Crystal & Symmetry & Functional & Poisson's ratio (Voigt–Reuss–Hill average) \\
\hline
Nb4GeC3 & P-43m & r2SCAN & 0.458 \\